Simulation summary

According to r2SCAN, the Al1 C4 Ti6 (130) surface (#63) has a WF of 4.03 eV.
At the r2SCAN level, the Nb6 Pd1 Pt1 (321) surface (#200) shows a WF of 3.93 eV.
At the r2SCAN level, the B1 Ni5 Si1 (101) surface (#125) (no spin) shows a WF of 4.95 eV.
According to r2SCAN, the Ga1 Mn2 Zn1 (111) surface (#123) has a WF of 4.42 eV.
According to r2SCAN, the (701) surface of CaMg4Au2 (P42/mnm) has a WF of 3.40 eV.
According to r2SCAN, the Ca1 Co2 Si3 (111) surface (#63) (no spin) has a WF of 3.46 eV.
At the r2SCAN level, the Mn1 Mo1 Zr1 (110) surface (#74) shows a WF of 3.72 eV.
According to r2SCAN, the Be1 Li1 Pd2 (210) surface (#225) has a WF of 3.74 eV.
At the r2SCAN level, the (310) surface of Co3GaN (Pm-3m) shows a WF of 4.50 eV.
At the r2SCAN level, the Ge3 Y5 (11$\bar{2}$2) surface (#193) shows a WF of 3.24 eV.
At the r2SCAN level, the (102) surface of PbThN (P4/nmm) shows a WF of 3.30 eV.
According to r2SCAN, the Ho2 Rh3 Si5 (010) surface (#72) has a WF of 4.09 eV.
At the r²SCAN+rVV10 level, the Ag3 Sn1 Te4 (001) surface (#121) shows a WF of 5.48 eV.
At the r2SCAN level, the inverse perovskite Lu$_3$InN (110) surface shows a WF of 2.95 eV.
At the r2SCAN level, the (100) face of michenerite (BiPdTe) shows a WF of 4.50 eV.
At the r²SCAN+D4 level, the Br1 Sc1 (0001) surface (#166) shows a WF of 4.01 eV.
At the r²SCAN+rVV10 level, the rutile-type IrO$_2$ (210) surface shows a WF of 5.76 eV.
According to r2SCAN, the (10-12) surface of YRe2 (P63/mmc) has a WF of 3.34 eV.
According to r2SCAN, the In2 Tm13 (201) surface (#12) has a WF of 3.64 eV.
At the r2SCAN level, the (01-12) surface of Pd6Te (R-3m) shows a WF of 4.65 eV.
According to r2SCAN, the (211) surface of Ti2AgBe2 (P4/mbm) has a WF of 4.15 eV.
At the r²SCAN+rVV10 level, the Sb3 Se2 (01$\bar{1}$2) surface (#166) shows a WF of 4.64 eV.
At the r2SCAN level, the Hf2 N3 Sc2 (001) surface (#12) shows a WF of 3.06 eV.
At the r2SCAN level, the (110) surface of Ta2MoIr (P42/mmc) shows a WF of 4.37 eV.
At the r2SCAN level, the Ge3 La1 Mo1 (0001) surface (#194) shows a WF of 3.71 eV.
At the r2SCAN level, the Ga1 Hf3 N1 (010) surface (#63) shows a WF of 4.93 eV.
At the r2SCAN level, the Au5 Pd7 (11$\bar{4}$) surface (#12) shows a WF of 5.31 eV.
At the r2SCAN level, the As2 Ca1 Hf1 (10$\bar{1}$4) surface (#166) shows a WF of 4.05 eV.
At the r2SCAN level, the Ge1 Pt2 (111) surface (#139) shows a WF of 5.02 eV.
According to r2SCAN, the Ga9 Pt2 Y3 (112) surface (#71) has a WF of 3.84 eV.
At the r2SCAN level, the La5 Sb3 (10$\bar{1}$2) surface (#193) shows a WF of 2.91 eV.
At the r2SCAN level, the (21-31) surface of Mg2RhZn3 (R-3m) shows a WF of 3.91 eV.